Computed values

Crystal & Space group & Functional & Electron effective mass m* [mₑ] \\
\hline
Tl2MnCl4 & P21/m & r2SCAN+U+rVV10 & 0.63 \\